{"compound": "monoclinic ordered Mg0.5Cd0.5Te0.75Se0.25", "space_group": "C2", "method": "DFT (PBEsol)", "mean atomic volume [A^3/atom]": 32}
{"compound": "tetragonal Ca2 Cu1 La1", "space_group": "P4mm", "system": "Ag atom occupying a Cu lattice site (Ag_Cu), site fraction 1/8", "method": "HSE06 hybrid DFT", "density of electronic states g(E) within roughly 0.4 eV on either side of the Fermi level [states/eV per atom]": 0.923}
{"compound": "Ca2Nb2O7", "space_group": "Fd-3m", "system": "Y substituting for Ca, 1 in 8", "method": "r2SCAN meta-GGA", "remark": "doubtful: the moment doesn't fit the electron count, so bands are partly filled on this k-mesh", "net magnetic moment of the simulation cell (spin only) [μ_B]": 0.788, "largest atomic spin magnetic moment [μ_B]": 0.204}
{"compound": "(10-10) hexagonal Co1 Ge1 Ti1 surface", "space_group": "P63mc", "system": "3.4 Å thin film", "method": "DFT (PBEsol)", "work function φ [eV]": 4.7}
{"compound": "monoclinic ordered In0.75Al0.25N", "space_group": "Pc", "system": "neutral N-site vacancy (V_N) (site 2 of 4), simulation box of 32 atoms", "method": "r²SCAN-L", "calculated maximum bandgap in the neighbourhood of the Fermi energy [eV]": 1.569, "calculated energy gap between occupied and unoccupied states [eV]": 0.000}
{"compound": "orthorhombic Ag3 In1 Mg2", "space_group": "Cmmm", "method": "r2SCAN meta-GGA", "a [angstrom]": 4.749, "b-axis length [angstrom]": 14.24, "length of lattice vector c [angstrom]": 6.578, "ρ [g/cc]": 7.272, "mean nearest-neighbor separation [angstrom]": 2.857, "closest atom–atom distance [angstrom]": 2.836}
{"compound": "BaAl2Si2", "space_group": "I4/mmm", "system": "(101) surface, 16.0 Å film", "method": "r2SCAN meta-GGA", "density of electronic states g(E) within roughly 0.2 eV on either side of the Fermi level [states/eV per atom]": 0.249}
{"compound": "(110) monoclinic Ba2 Mg1 Sr8 surface", "space_group": "C2/m", "system": "18.2 Å thin film", "method": "r²SCAN+SOC", "work function φ [eV]": 2.4}
{"compound": "(001) tetragonal CeNbO4 surface", "system": "11.2 Å thin film", "method": "r2SCAN meta-GGA", "largest atomic spin magnetic moment [μ_B]": 0.973}
{"compound": "MgSc2Pd3", "space_group": "P4/mmm", "method": "DFT-LDA", "mean atomic volume [A^3/atom]": 16}
{"compound": "K4InBr5", "space_group": "I4/m", "method": "DFT (PBEsol)", "mh* (harmonic average over directions) [m0]": 0.722}
{"compound": "hexagonal O1 Sc3", "space_group": "P6322", "system": "neutral Sc-site vacancy (V_Sc), simulation box of 24 atoms", "method": "r2SCAN meta-GGA", "average outward relaxation of the first-neighbor shell around the defect [angstrom]": 0.191, "maximum host-atom displacement Δr_max [angstrom]": 0.201}